Simulation summary

With DFT-r2SCAN, we obtain for Y4InSn3 in Pmm2 a ρλ along the worst axis of 55.7 ×10⁻¹⁶ Ω m².
Calculations on Hf2Ni3Si4 in Cmce with DFT-r2SCAN yield a ρλ along the worst axis of 38.3 ×10⁻¹⁶ Ω m².
With DFT-r2SCAN, we obtain for tetragonal Zr5NbRu4 in P4/mmm, #123 a ρλ along the worst axis of 29.0 ×10⁻¹⁶ Ω m².
With DFT-r2SCAN, we obtain for La2Ni4ZnSn3 in P-4m2 a ρλ along the worst axis of 25.0 ×10⁻¹⁶ Ω m².
With DFT-r2SCAN, we obtain for La2Pd4Sb3As in P-4m2 a ρλ along the worst axis of 48.8 ×10⁻¹⁶ Ω m².
Calculations on Sc4NiPt2Ag in R-3m with DFT-r2SCAN yield a ρλ along the worst axis of 12.2 ×10⁻¹⁶ Ω m².
With DFT-r2SCAN, we obtain for orthorhombic Y6MgZn5 in Immm, #71 a ρλ along the worst axis of 20.3 ×10⁻¹⁶ Ω m².
With DFT-r2SCAN, we obtain for La3Cu2Zn2Si4 in Immm a ρλ along the worst axis of 36.2 ×10⁻¹⁶ Ω m² and a transport spin polarization of 15 %.
Calculations on tetragonal Pd3Ge in I4/mcm, #140 with DFT-r2SCAN yield a ρλ along the worst axis of 60.8 ×10⁻¹⁶ Ω m².
With DFT-r2SCAN, we obtain for monoclinic Ru2Rh3Pt4 in C2/m, #12 a ρλ along the worst axis of 8.25 ×10⁻¹⁶ Ω m².
With DFT-r2SCAN, we obtain for monoclinic ScPd8Ag2 in C2/m, #12 a ρλ along the worst axis of 20.8 ×10⁻¹⁶ Ω m².
Calculations on Sc2FeGeSi in C2/m with DFT-r2SCAN yield a ρλ along the worst axis of 85.7 ×10⁻¹⁶ Ω m².
With DFT-r2SCAN, we obtain for NiPd6Pt2 in C2/m a ρλ along the worst axis of 10.6 ×10⁻¹⁶ Ω m² and a transport spin polarization of 21 %.
Calculations on Sc3Ag2Ga in P4/mmm with DFT-r2SCAN yield a ρλ along the worst axis of 19.2 ×10⁻¹⁶ Ω m².
With DFT-r2SCAN, we obtain for SrMn4P2 in Cmmm a ρλ along the worst axis of 161 ×10⁻¹⁶ Ω m².
With DFT-r2SCAN, we obtain for monoclinic ScHf4Al in C2/m, #12 a ρλ along the worst axis of 27.4 ×10⁻¹⁶ Ω m².
With r²SCAN+rVV10, we obtain for monoclinic VS2 in C2/m, #12 a ρλ along the worst axis of 754 ×10⁻¹⁶ Ω m² and a transport spin polarization of -51 %.
Calculations on CoCu in P-3m1 with DFT-r2SCAN yield a ρλ along the worst axis of 21.5 ×10⁻¹⁶ Ω m².
With DFT-r2SCAN, we obtain for tetragonal Mn2CoInN in P4/mmm, #123 a ρλ along the worst axis of 35.9 ×10⁻¹⁶ Ω m².
Calculations on Ta2Co3Ru in P63/mmc with DFT-r2SCAN yield a ρλ along the worst axis of 22.2 ×10⁻¹⁶ Ω m².
With DFT-r2SCAN, we obtain for rhombohedral NiPt2Zn4 in R-3m, #166 a ρλ along the worst axis of 13.0 ×10⁻¹⁶ Ω m².
Calculations on Ni5PdPt6 in Cmmm with DFT-r2SCAN yield a ρλ along the worst axis of 8.95 ×10⁻¹⁶ Ω m² and a transport spin polarization of 20 %.
Calculations on monoclinic V6O7F5 in C2, #5 with r²SCAN+U yield a ρλ along the worst axis of 467 ×10⁻¹⁶ Ω m² and a transport spin polarization of 100 %.
Calculations on rhombohedral Eu6AsO12 in R-3, #148 with DFT-r2SCAN yield a ρλ along the worst axis of 89.7 ×10⁻¹⁶ Ω m² and a transport spin polarization of 100 %.
Calculations on hexagonal Mg3Ag in P6_3/mmc, #194 with DFT-r2SCAN yield a ρλ along the worst axis of 11.7 ×10⁻¹⁶ Ω m².
Calculations on orthorhombic BaC8 in Fddd, #70 with DFT-r2SCAN yield a ρλ along the worst axis of 118 ×10⁻¹⁶ Ω m².
Calculations on rhombohedral Zn6Ga12Sn in R-3m, #166 with DFT-r2SCAN yield a ρλ along the worst axis of 12.4 ×10⁻¹⁶ Ω m².
With DFT-r2SCAN, we obtain for tetragonal MgCu4Sb2 in P4_2/mnm, #136 a ρλ along the worst axis of 34.5 ×10⁻¹⁶ Ω m².
Calculations on orthorhombic Sc3Mg2Ir in Cmmm, #65 with DFT-r2SCAN yield a ρλ along the worst axis of 34.8 ×10⁻¹⁶ Ω m².
Calculations on orthorhombic YCu6Zn6 in Immm, #71 with DFT-r2SCAN yield a ρλ along the worst axis of 14.3 ×10⁻¹⁶ Ω m².
Calculations on monoclinic HfZrTiNi3PdAs4 in Pm, #6 with DFT-r2SCAN yield a ρλ along the worst axis of 243 ×10⁻¹⁶ Ω m².
With DFT-r2SCAN, we obtain for monoclinic Fe9Ge in C2/m, #12 a ρλ along the worst axis of 14.3 ×10⁻¹⁶ Ω m² and a transport spin polarization of 69 %.